Within PBEsol, SnSrTi$_{2}$O$_{6}$ (space group P4mm) is found to have a lowest optical phonon at the zone centre (negative if imaginary) of -100.5 cm⁻¹, a mean electronic relative permittivity of 6.831, a long-wavelength refractive index (mean over directions) of 2.614 and a birefringence (extraordinary less ordinary index) of -0.186. Within bond-order (force field), zinc blende cadmium selenide (space group F$\bar{4}$3m) (-1% biaxial strain in the (001) plane) is found to have a lowest optical phonon at the zone centre (negative if imaginary) of 228.6 cm⁻¹. Within PBE, ordered Si$_{0.5}$Ge$_{0.5}$ (space group P6$_{3}$/mmc) is found to have a lowest optical phonon at the zone centre (negative if imaginary) of 113.5 cm⁻¹. Within PET-MAD-S 1.6 (machine-learned potential), ordered Cd$_{0.5}$Zn$_{0.5}$Te (space group P3m1) (+1.5% uniaxial strain along [11-20]) is found to have a lowest optical phonon at the zone centre (negative if imaginary) of 34.76 cm⁻¹. When unstrained WSe2 (P63/mmc) is measured, the refractive index is 4.5 (at 589 nm, only one index listed). Within PBE+D3(BJ), 2H-tungsten diselenide (+1.6% biaxial strain in the (0001) plane) is found to have a lowest optical phonon at the zone centre (negative if imaginary) of 24.90 cm⁻¹, a mean electronic relative permittivity of 13.22 and a long-wavelength refractive index (mean over directions) of 3.635. WP (space group P-6m2) was studied in PBE, where its lowest optical phonon at the zone centre (negative if imaginary) equals 390.3 cm⁻¹. Within LDA, 3R-tungsten disulphide is found to have a lowest optical phonon at the zone centre (negative if imaginary) of 300.4 cm⁻¹. VFe2Sn (space group Ama2) was studied in MACE-MPA-0 (machine-learned potential), where its lowest optical phonon at the zone centre (negative if imaginary) equals 32.54 cm⁻¹. Within PBE, ordered In$_{0.5}$Ga$_{0.5}$N (space group P$\bar{4}$m2) (-3% biaxial strain in the (001) plane, other dimensions held) is found to have a lowest optical phonon at the zone centre (negative if imaginary) of 139.7 cm⁻¹. cesium hexachloropalladate(IV) (space group Fm$\bar{3}$m) was studied in PBEsol, where its lowest optical phonon at the zone centre (negative if imaginary) equals 50.42 cm⁻¹. Within r²SCAN+rVV10, MoAsBr (space group R3m) (at 2 GPa) is found to have a lowest optical phonon at the zone centre (negative if imaginary) of 148.3 cm⁻¹. InBNAs (space group P$\bar{6}$m2) was studied in LDA, where its lowest optical phonon at the zone centre (negative if imaginary) equals -64.81 cm⁻¹. Within PET-OMat-S (machine-learned potential), Fe2Mn (space group P-3m1) (remark: not the ground state) is found to have a lowest optical phonon at the zone centre (negative if imaginary) of 104.9 cm⁻¹. Within MACE-MPA-0 (machine-learned potential), NiAs-type MoN (space group P63/mmc) is found to have a lowest optical phonon at the zone centre (negative if imaginary) of 55.49 cm⁻¹. Within PET-OMat-S (machine-learned potential), copper(II) oxide (space group P4$_{2}$/mmc) is found to have a lowest optical phonon at the zone centre (negative if imaginary) of 165.6 cm⁻¹. ordered W$_{0.5}$Mo$_{0.5}$O$_{3}$ (space group P4cc) (-1.5% biaxial strain in the (100) plane, other dimensions held) was studied in r2SCAN, where its lowest optical phonon at the zone centre (negative if imaginary) equals -181.7 cm⁻¹. Ni2AgAl (space group Fm-3m) was studied in PBEsol, where its lowest optical phonon at the zone centre (negative if imaginary) equals 172.0 cm⁻¹. Within PBE, ordered Ge$_{0.5}$Si$_{0.5}$O$_{2}$ (space group Cmmm) (+2.25% shear strain between [001] and [100]) is found to have a lowest optical phonon at the zone centre (negative if imaginary) of 178.4 cm⁻¹. Within MACE-MPA-0 (machine-learned potential), AgAlZr2O6 (space group P4/mmm) is found to have a lowest optical phonon at the zone centre (negative if imaginary) of -337.9 cm⁻¹. In2PSb (space group P-4m2) was studied in PBE, where its lowest optical phonon at the zone centre (negative if imaginary) equals 49.29 cm⁻¹. AuCuIn$_{2}$Sn$_{6}$ (space group C2) was studied in PET-OMat-S (machine-learned potential), where its lowest optical phonon at the zone centre (negative if imaginary) equals 37.56 cm⁻¹. Within PBE, ordered AlAs$_{0.25}$P$_{0.75}$ (space group P$\bar{4}$3m) (+1.5% biaxial strain in the (111) plane, other dimensions held) is found to have a lowest optical phonon at the zone centre (negative if imaginary) of 124.8 cm⁻¹. AgCuO (space group Cmme) was studied in PBE, where its lowest optical phonon at the zone centre (negative if imaginary) equals 28.53 cm⁻¹. RuCoPtIr (space group P4mm) was studied in SevenNet-0 (machine-learned potential), where its lowest optical phonon at the zone centre (negative if imaginary) equals 38.86 cm⁻¹. A two-dimensional crystal of scandium(III) telluride was studied in r2SCAN, where its lowest optical phonon at the zone centre (negative if imaginary) equals 46.39 cm⁻¹. Within SevenNet-0 (machine-learned potential), WGeSi (space group Cm) is found to have a lowest optical phonon at the zone centre (negative if imaginary) of 63.16 cm⁻¹. Sc4InAlN6 (space group C2/m) (+2% uniaxial strain along [001], other dimensions held) was studied in r2SCAN, where its lowest optical phonon at the zone centre (negative if imaginary) equals 133.2 cm⁻¹, its mean electronic relative permittivity equals 8.163 and its long-wavelength refractive index (mean over directions) equals 2.857. Ce$_{2}$TiO$_{6}$ (space group P$\bar{3}$m1) was studied in PBEsol, where its lowest optical phonon at the zone centre (negative if imaginary) equals -253.6 cm⁻¹. Within PET-OMat-S (machine-learned potential), CuPtInPb (space group F-43m) is found to have a lowest optical phonon at the zone centre (negative if imaginary) of 47.84 cm⁻¹. LaScTa2O8 (space group P2) was studied in MACE-MPA-0 (machine-learned potential), where its lowest optical phonon at the zone centre (negative if imaginary) equals 75.99 cm⁻¹. GaAlNP (space group R3m) was studied in PET-OMAD-S (machine-learned potential), where its lowest optical phonon at the zone centre (negative if imaginary) equals 116.2 cm⁻¹. LaAu (space group Cmcm) (+1% biaxial strain in the (001) plane) was studied in PBEsol, where its lowest optical phonon at the zone centre (negative if imaginary) equals 58.54 cm⁻¹.